Simulation summary

| Compound | System | Theory | Closest-contact distance r<sub>min</sub> from adsorbate Cl to surface Cl [angstrom] |
|---|---|---|---|
| Si(100)-(2×1), with one Cl on each dimer atom | SiHCl3 adsorbed, 1.18 nm² cell | r2SCAN+rVV10 | 3.56 |